First-principles data

When substitutional Pt ($\mathrm{Pt_{Si}}$) in Si-I (charge -1, spin 1/2, about C1 symmetry, nucleus: Si with 1 Pt at 2.32 Å and 3 Si at 2.34 to 2.40 Å, 2.32 Å from the atom with the most spin) is calculated with HSE06 hybrid DFT (remark: not the lowest state that a search found; the ground state is unsure; rough, as it's sensitive to the k-mesh; the isotropic part lacks core polarization), the eigenvalue of A(²⁹Si) closest to zero is -58.7 MHz, the middle principal silicon-29 HFC value by magnitude is -60.6 MHz and the ²⁹Si A-tensor eigenvalue of greatest magnitude is -96.8 MHz.

We ran harmonic transition-state theory on r2SCAN+rVV10//rev-vdW-DF2 on the reaction SiOC(CH3)(CHC(CH3)(O))* → acac* + Si* on Si-terminated NiSi2(111) (acac: acetylacetonate) (remark: the same calculation in rev-vdW-DF2 missed its lab check on barriers) and found that its log10 of the rate constant of the forward reaction in s⁻¹ at 200 °C is 2.1, its log10 of the rate constant of the forward reaction in s⁻¹ at 300 °C is 4.2, its log10 of the rate constant of the forward reaction in s⁻¹ at 400 °C is 5.7 and its log10 of the reverse reaction rate per site in s⁻¹ at unit coverages and 300 °C is 5.3.

When a Ga atom (neighbours O at 1.79, 1.86, 1.89 and 1.90 Å; nearest metal Ga at 2.96 Å; 5.03 Å from the defect) at an O vacancy (charge +1; the missing O was bonded to 1 Ga and 2 Zn; nearest metals Zn at 1.6 Å, Zn at 2.0 Å, Ga at 2.8 Å, Ga at 3.2 Å and Ga at 3.4 Å) in amorphous Ga-Zn-O with Ga:Zn = 1:1 is calculated with r2SCAN meta-GGA (remark: not checked against measurements; a learned potential made the glass; this method's Ga and In couplings were 30 to 70% too small in two measured radicals; the isotropic part lacks core polarization; this form is never the stable one in HSE06), the isotropic hyperfine parameter for ⁶⁹Ga is 47.2 MHz, the smallest-magnitude ⁶⁹Ga A-tensor principal value is 45.6 MHz, the intermediate-magnitude ⁶⁹Ga A-tensor principal component is 45.7 MHz and the ⁶⁹Ga hyperfine tensor eigenvalue of greatest magnitude is 50.3 MHz.

When N$_{2}$H$_{4}$* + O* -> NH$_{2}$NH* + OH* on Mo (111) is calculated with optB88-vdW//rev-vdW-DF2 (remark: not checked against measurements), the ΔE$_{r}$ (each adsorbed species calculated separately) is -0.56 eV.

We ran HSE06 on r2SCAN geometries on a Zn atom (bonded to 4 O; to 5 O without the defect; 3.89 Å from the defect) at an O vacancy holding one H (charge +1; as H on metal; the missing O was bonded to 3 In; nearest metals In at 1.8 Å, In at 2.1 Å, In at 3.5 Å, In at 3.6 Å and In at 3.6 Å) in amorphous In-Zn-O with In:Zn = 2:1 (remark: such values missed their lab check; a learned potential made the glass; includes a lasting rearrangement of the glass) and found that its ⁶⁷Zn quadrupole coupling C_Q (eQV_zz/h) is 13.3 MHz.

When surface-bound Mo(NH$_{2}$)F$_{5}$ on (001)-oriented, Mo/N-terminated beta-phase Mo$_{2}$N is calculated with RPBE//rev-vdW-DF2 (remark: the same calculation in rev-vdW-DF2 missed its lab check), the ΔE$_{f}$ [Mo(s), HF(g), NH$_{3}$(g), H$_{2}$(g) reference] is -3.59 eV.

We ran PBE0-D3(BJ)//ωB97X-D3(BJ) on Br⁻ production by DEA to gas-phase RuO$_{2}$Br$_{2}$ with RuO$_{2}$Br as the neutral fragment (remark: not checked against measurements) and found that its thermochemical threshold at 0 K is -1.30 eV.

When bis(ethylcyclopentadienyl)ruthenium adsorbed on a full inhibitor layer of (dimethylamino)trimethylsilane (bound by SiMe3(NMe2) + H* → SiC3H9* + C2H7N; 2.5 per nm²), less one molecule per cell, on α-cristobalite SiO$_{2}$(101) surface with a single-silanol density of 4.9 nm⁻² (lateral cell area: 1.63 nm²) is calculated with ωB97M-V//r2SCAN+rVV10 (remark: not checked against measurements), the molecular adsorption energy (negative if bound) is -0.93 eV.

We ran HSE06-D3(BJ)//r2SCAN+rVV10 on the reaction N-H* + SiMe3(NEt2) → N-SiMe3* + HNEt2 (SiMe3(NEt2) = (diethylamino)trimethylsilane) on amorphous Si$_{3}$N$_{4}$, surface groups: 4.3 NH$_{2}$/nm² + 4.3 NH/nm² (lateral cell area: 1.16 nm²) (remark: not checked against measurements; its edge-sharing tetrahedra may be unusually reactive; one patch of a glass that a learned potential made; the slab has a lower form) and found that its reaction energy from the separated reactants to the adsorbed products is -1.16 eV, its E(separated products) − E(separated reactants) is -0.50 eV, its E(separated products) − E(separated reactants), with the surface annealed is -0.62 eV and its desorption energy of the gaseous by-product is 0.66 eV.

When SiHBr$_{3}$ on the Si/Ti-terminated C54 TiSi$_{2}$(131) surface (a < b < c setting) is calculated with r2SCAN+rVV10//rev-vdW-DF2 (remark: the same calculation in rev-vdW-DF2 missed its lab check; some starts fell apart, so it may be short-lived), the adsorption energy E$_{ads}$ (negative = bound) is -1.21 eV and the formation energy relative to HBr(g), SiH$_{4}$(g) and H$_{2}$(g) is -3.61 eV.

We ran HSE06 hybrid DFT on a F atom occupying an O lattice site ($\mathrm{F_{O}}$) in theta-Al$_{2}$O$_{3}$ (most favourable atomic arrangement for each defect charge) (remark: not checked against measurements) and found that its defect relaxation volume in charge state +1 at E$_{F}$ = E$_{VBM}$ is 1.5 Å^3, its relaxation volume of the defect with charge +1, electron chemical potential at the CBM is 8.8 Å^3, its gradient of formation energy against tensile biaxial strain, (001) plane, charge +1, p-type limit (E$_{F}$ at VBM) is -26 meV/% and its formation energy strain slope, uniaxial tension ∥ [100], q = +1, E$_{F}$ − E$_{VBM}$ = 0 is 10 meV/%.

We ran ωB97M-V//ωB97X-D3(BJ) on the gas-phase dissociation CuCp(C2Me2)⁻ → Cu(C2Me2) + Cp⁻ (C2Me2: 2-butyne) (remark: not checked against measurements; the ion is at best metastable; a dipole-bound anion wouldn't show in this basis) and found that its reaction energy for dissociation at 0 K is 1.69 eV.

We ran r2SCAN+rVV10 on an unsupported c-ZrO$_{2}$(111) film (P$\bar{4}$3m, 5 cation layers) (F substituted for O at 2 F per O, 2 O replaced per 45 Å² on each face) (remark: not checked against measurements; the film left that phase as it relaxed, and what it became depends on the search) and found that its mean bond distance for surface fluorine with 1 nearest-neighbour cation is 1.89 Å, its mean net atomic charge from Bader analysis for surface fluorine bound to 1 cation is -0.66 e, its mean bond distance from surface F to its 3 nearest-neighbor cations is 2.33 Å, its mean Bader charge of 3-coordinate fluorine at the surface is -0.78 e, its mean bond distance from surface O to its 3 nearest-neighbor cations is 2.13 Å and its mean Bader charge of 3-coordinate oxygen at the surface is -1.32 e.

When an O atom (neighbours Zn at 1.90 Å (which has 5 O), Zn at 1.95 Å (4 O), Ga at 2.03 Å (6 O), In at 2.14 Å (6 O); 2.55 Å from the defect) at interstitial H (charge -1; as H on metal; nearest metals In at 1.8 Å, Zn at 2.0 Å, Zn at 2.5 Å, Ga at 3.2 Å and Zn at 3.2 Å) in a-InGaZnO$_{4}$ model prepared by cooling at 270 K/ps is calculated with HSE06 on r2SCAN geometries (remark: such values missed their lab check; a learned potential made the glass; usually not the lowest form at this charge; includes a lasting rearrangement of the glass), the C_Q (e²qQ/h) of ¹⁷O is -2.74 MHz and the asymmetry parameter η of the electric field gradient tensor is 0.42.

When polar orthorhombic (Pca21) ZrO2 with Ga on 6.25% of the cation sites and compensating vacancies on 1.56% of the O sites ((001) film at -1% biaxial strain, one quasi-random Zr30Ga2O63 cell) is calculated with r2SCAN meta-GGA (remark: not checked against measurements), the average clamped static dielectric constant is 28.0, the low-frequency dielectric constant along the growth direction at constant strain is 35.7, the tr(ε$_{∞}$)/3 is 4.97, the static relative permittivity ε$_{r}$ along the long axis a at constant strain is 21.2, the clamped static relative permittivity along b is 27.1 and the static relative permittivity ε$_{r}$ along the polar c-axis at constant strain is 35.7.

When the mean line of the regular O atoms 3 to 5.5 Å from the metal in the amorphous HfO2 in a stack of Pt/a-HfO$_{2}$/Pt junction with (111)-oriented electrodes is calculated with PBEsol ΔSCF on r2SCAN geometries (remark: one small model of the interface; the stack has a lower, rebuilt form; the oxide's binding energies are probably too high), the O 1s core-electron binding energy (CEBE) from the Fermi level, with one-line calibration to experiment is 529.84 eV.